First-principles data

At the PBEsol level, tetrataenite (NiFe) (+1% biaxial strain in the (110) plane) shows a calculated VBM–CBM gap of 0.00 eV.
According to PBE, tetragonal GeSi7 (P-4m2) (-2% biaxial strain in the (001) plane) has a calculated VBM–CBM gap of 0.34 eV.